Computed values

GGA-PBEsol run on rhombohedral Ir6Nb4Ta3 (R-3m) finished: D(E) averaged from about 0.4 eV below to about 0.4 eV above EF = 0.824 states/eV per atom
r2SCAN+rVV10 run on cubic GeS (F-43m) finished: mass density = 3.194 g cm⁻³, average distance from each atom to its closest neighbor = 2.605 angstrom, lattice parameter along the a axis = 6.016 angstrom, smallest separation between any germanium atom and another atom = 2.605 angstrom; vs measured: GeS (amorphous): density = 3.31 g/cm³ (red-brown form, specific gravity)
HSE06 run on Hf4Si2CP (P-3m1) finished: lowest zone-center optical phonon frequency (negative if imaginary) = 66.15 1/cm
HSE06 run on tetragonal Ga2In3Sb5 (I-4m2) finished: computed lowest direct band-gap energy E_dir = 0.310 eV
r2SCANh run on trigonal Mg7PbS6Se2 (P3m1) finished: computed lowest direct band-gap energy E_dir = 2.557 eV
PET-OMat-S (machine-learned potential) run on cubic GaRu3 (Fm-3m) finished: G_Hill = 56.46 GPa, Young's modulus (Voigt–Reuss–Hill average) = 156.7 GPa, elastic constant C11 = 260.0 GPa, elastic constant C12 = 217.9 GPa, elastic constant C44 = 106.6 GPa, polycrystalline Poisson's ratio ν (Hill average) = 0.387
SevenNet-l3i5 (machine-learned potential) run on rhombohedral InCsI3 (R-3) (remark: without LO-TO splitting) finished: highest-frequency Γ mode without LO–TO splitting = 105 1/cm
HSE06 run on rhombohedral TaLaMg2O6 (R3) (remark: doubtful) finished: CBM effective mass = 2.02 m_e
HSE06+D3(BJ) run on trigonal Ta2Sn2SSe7 (P3m1), (0001)-plane biaxial strain: +1.6% finished: computed VBM–CBM gap = 0.0 eV
r2SCAN+SOC run on trirutile-type Ta2MgO6, uniaxial strain ∥ [110]: +3% finished: hole conductivity effective mass (directional harmonic mean) = 2.196 m_e, strain-induced change in total energy = 11.30 meV atom⁻¹, longitudinal stress in uniaxial tension (+) or compression (−) = 10.36 GPa
GGA-PBEsol run on tetragonal PtSiGe (P4_2/mmc) finished: volume = 17 Å^3/atom
LDA run on tetragonal Ni3Co (I4/mmm) finished: volume = 10 Å^3/atom